Calculated properties

## Cd₆STe₅ (P3m1, No. 156)
M06-2X results
calculated Eg (direct): 3.463 eV
median photon energy hν for optical transitions: 7.585 eV